Calculated properties

Calculations on La4N3F3 (P2/m) with GGA-PBE yield a lowest q = 0 optical phonon frequency ν_opt (minus sign if imaginary) of -80.05 cm⁻¹.
Calculations on Sn2PbSi (P-4m2) with GGA-PBEsol yield a lowest q = 0 optical phonon frequency ν_opt (minus sign if imaginary) of 32.67 cm⁻¹.
With GGA-PBE, we obtain for GaBP2 (P3m1) (+1% uniaxial strain along [0001]) a lowest q = 0 optical phonon frequency ν_opt (minus sign if imaginary) of 123.0 cm⁻¹.
Calculations on C4HfSi3 (P3m1, No. 156) with SevenNet-0 (machine-learned potential) yield a lowest q = 0 optical phonon frequency ν_opt (minus sign if imaginary) of 80.95 cm⁻¹.
Calculations on HfPtS4 (hafnium platinum sulfide) (P2/m, No. 10) (+1.5% (100) biaxial strain) with SevenNet-0+D3(BJ) (machine-learned potential) yield a lowest q = 0 optical phonon frequency ν_opt (minus sign if imaginary) of 43.27 cm⁻¹.
With SevenNet-l3i5 (machine-learned potential), we obtain for a two-dimensional crystal of LiAlCl4 (lithium aluminum chloride) a lowest q = 0 optical phonon frequency ν_opt (minus sign if imaginary) of 104.8 cm⁻¹.
Calculations on ScIn2GaO6 (R3) with r2SCAN+D3(BJ) yield a lowest q = 0 optical phonon frequency ν_opt (minus sign if imaginary) of 141.5 cm⁻¹.
With PET-MAD-S 1.6 (machine-learned potential), we obtain for CdZnO2 (R3m) (-1.5% biaxial strain in the (10-10) plane) a lowest q = 0 optical phonon frequency ν_opt (minus sign if imaginary) of 57.74 cm⁻¹.
With GGA-PBEsol, we obtain for KYS2 (potassium yttrium sulfide) (R-3m, No. 166) a lowest q = 0 optical phonon frequency ν_opt (minus sign if imaginary) of 106.7 cm⁻¹, an average ε∞ of 5.012, a n_avg (long-wavelength limit, mean over directions) of 2.239 and a birefringence (ne − no) of -0.298.
With r2SCAN+rVV10, we obtain for TiS2 (titanium sulfide) (P-3m1, No. 164) (+2% (0001) biaxial strain) a lowest q = 0 optical phonon frequency ν_opt (minus sign if imaginary) of 136.4 cm⁻¹.
With PET-OMAD-S (machine-learned potential), we obtain for Al4As3Sb (R3m, No. 160) (+2% (0001) biaxial strain) a lowest q = 0 optical phonon frequency ν_opt (minus sign if imaginary) of 48.18 cm⁻¹.
Calculations on In3GaP4 (indium gallium phosphide) (P-43m, No. 215) (-3% uniaxial deformation along [110], cell otherwise fixed) with MACE-MPA-0+D3(BJ) (machine-learned potential) yield a lowest q = 0 optical phonon frequency ν_opt (minus sign if imaginary) of 59.59 cm⁻¹.
With GGA-PBEsol, we obtain for Pb2SSe (P4/mmm, No. 123) (-2% uniaxial deformation along [001]) a lowest q = 0 optical phonon frequency ν_opt (minus sign if imaginary) of 12.69 cm⁻¹.
Calculations on TiFe5Co6 (P2/m) with EAM (force field) yield a lowest q = 0 optical phonon frequency ν_opt (minus sign if imaginary) of 81.49 cm⁻¹.
Calculations on half-Heusler TiNiSn (F-43m) (+2.25% biaxial strain in the (001) plane, other dimensions held) with SevenNet-0+D3(BJ) (machine-learned potential) yield a lowest q = 0 optical phonon frequency ν_opt (minus sign if imaginary) of 171.9 cm⁻¹.
With PET-OMat-S (machine-learned potential), we obtain for intermetallic Pd4Cu5Sn3 (P3m1, No. 156) a lowest q = 0 optical phonon frequency ν_opt (minus sign if imaginary) of 18.66 cm⁻¹.
Calculations on GeSi (P21/m, No. 11) (-1.2% (001) biaxial strain) with CHGNet 0.3.0 (machine-learned potential) yield a lowest q = 0 optical phonon frequency ν_opt (minus sign if imaginary) of 27.11 cm⁻¹.
Calculations on LaYO3 (lanthanum yttrium oxide) (P3m1, No. 156) with GGA-PBEsol yield a lowest q = 0 optical phonon frequency ν_opt (minus sign if imaginary) of 119.6 cm⁻¹ and an average ε∞ of 4.712.
With SevenNet-0+D3(BJ) (machine-learned potential), we obtain for Pb2SnTiO6 (lead tin titanium oxide) (P21/c, No. 14) a lowest q = 0 optical phonon frequency ν_opt (minus sign if imaginary) of -165.6 cm⁻¹.
With PET-OMat-S (machine-learned potential), we obtain for CuPt-ordered GaInSb2 (biaxially strained by +2% in the (0001) plane, cell otherwise fixed) a lowest q = 0 optical phonon frequency ν_opt (minus sign if imaginary) of 33.39 cm⁻¹.
With CHGNet 0.3.0+D3(BJ) (machine-learned potential), we obtain for antiperovskite Ca3OSn (Pm-3m, No. 221) (+1.5% uniaxial deformation along [001]) a lowest q = 0 optical phonon frequency ν_opt (minus sign if imaginary) of -138.6 cm⁻¹.
Calculations on Sb2Te3 (R-3m, No. 166) (-1.5% (0001) biaxial strain) with LDA yield a lowest q = 0 optical phonon frequency ν_opt (minus sign if imaginary) of 52.38 cm⁻¹.
Calculations on GeN8Si5 (Pm, No. 6) (+3% uniaxial deformation along [010], cell otherwise fixed) with GFN1-xTB (tight binding) yield a lowest q = 0 optical phonon frequency ν_opt (minus sign if imaginary) of 124.7 cm⁻¹.
Calculations on intermetallic AgAu2 (Immm, No. 71) (-4.5% (001) biaxial strain) with GGA-PBEsol yield a lowest q = 0 optical phonon frequency ν_opt (minus sign if imaginary) of 73.47 cm⁻¹.
With GGA-PBE, we obtain for Al3SbAs2 (P3m1) (+4.5% shear strain between [11-20] and [1-100]) a lowest q = 0 optical phonon frequency ν_opt (minus sign if imaginary) of 51.73 cm⁻¹.
With GGA-PBEsol, we obtain for cubic Cs3Sb (+2.4% uniaxial deformation along [110], cell otherwise fixed) a lowest q = 0 optical phonon frequency ν_opt (minus sign if imaginary) of 32.96 cm⁻¹.
Calculations on a sheet of GeP (+0.75% biaxial strain in its plane) with LDA yield a lowest q = 0 optical phonon frequency ν_opt (minus sign if imaginary) of 64.01 cm⁻¹.
Calculations on Na6S5O (P31m) (-1.5% biaxial strain in the (0001) plane, other dimensions held) with GGA-PBEsol yield a lowest q = 0 optical phonon frequency ν_opt (minus sign if imaginary) of 42.17 cm⁻¹.
With GGA-PBEsol, we obtain for HfMoN2 (hafnium molybdenum nitride) (P-6m2, No. 187) (under 3 GPa pressure) a lowest q = 0 optical phonon frequency ν_opt (minus sign if imaginary) of 159.2 cm⁻¹.
With GGA-PBEsol, we obtain for CNTi2 (P4/mmm, No. 123) (under 6 GPa pressure) a lowest q = 0 optical phonon frequency ν_opt (minus sign if imaginary) of 304.2 cm⁻¹.
With MACE-MPA-0 (machine-learned potential), we obtain for Sn2ZrTiO6 (tin zirconium titanium oxide) (R3m, No. 160) a lowest q = 0 optical phonon frequency ν_opt (minus sign if imaginary) of 42.23 cm⁻¹.
With GFN1-xTB (tight binding), we obtain for B4N3P (Imm2, No. 44) a lowest q = 0 optical phonon frequency ν_opt (minus sign if imaginary) of -321.6 cm⁻¹.